Task: estimate the r²SCAN+rVV10 result for a polar o-phase (Pca21) Hf<sub>0.5</sub>Zr<sub>0.5</sub>O<sub>2</sub> (111) layer between two grounded Ir (111) contacts (6 cation planes thick, ordered alloy, fcc Ir strained to fit the film, abrupt single-domain model, polarization counted from cubic fluorite, with 1 O added for each outermost cation at its top interface, polarized away from the top interface, at the interface that the polarization points toward) (remark: not checked against measurements).
Answer: areal density of Hf(film)–Ir(electrode) contacts 13.3 per nm², minimum Hf(film)–Ir(electrode) interatomic distance d<sub>min</sub> 2.99 angstrom and average Hf(film)–Ir(electrode) contact distance 3.33 angstrom